Computed values

HSE06 run on Ga1 Sb1 Sn2 in I-42d, tetragonal, (110) slab, 11.2 Å thin film finished: calculated electronic band gap = 0.00 eV